Simulation summary

Within RPBE//r²SCAN+rVV10, the reaction ZrH3* + F* → Zr vacancy + ZrH3F(g) at a top Zr atom (originally bonded to 6 F) on β-ZrF$_4$ ($\bar{1}$11) surface (1.80 nm² cell) (remark: not checked against measurements) is found to have a ΔE$_{des}$ of the etch product of 1.82 eV. Within ωB97M-V//r²SCAN+rVV10, the reaction Zr(dmae)3* + F* → ZrF(dmae)3(g) (dmae = 2-dimethylaminoethoxide) at the added Zr atom (originally bonded to 6 F) on β-ZrF$_4$(100) with one extra ZrF$_4$ unit (1.54 nm² cell) (remark: not checked against measurements) is found to have a ΔE$_{des}$ of the etch product of 4.12 eV. The reaction Al(CO)2* + 3 F* → Al vacancy + AlF3(CO)2(g) at a top Al atom (originally bonded to 5 F) on amorphous form of AlF$_3$ (1.39 nm² cell) was studied in rev-vdW-DF2//r²SCAN+rVV10 (remark: not checked against measurements; a state may be metastable; one site of one small amorphous model), where its ΔE$_{des}$ of the etch product equals 2.60 eV. Within HSE06-D3(BJ)//r²SCAN+rVV10, the reaction ZrI* + 3 F* → Zr vacancy + ZrF3I(g) at a top Zr atom (originally bonded to 6 F; already out on the surface, 6.4 Å from its lattice site) on fluorinated ($\bar{1}$11) surface of monoclinic ZrO$_2$ with 18.0 F atoms per nm² (in a rebuilt form of the surface, 1.33 nm² cell) (remark: not checked against measurements; the surface has many rebuilt forms, and lower ones may exist; the surface is metastable, as it has a lower form) is found to have a ΔE$_{des}$ of the etch product of 2.52 eV.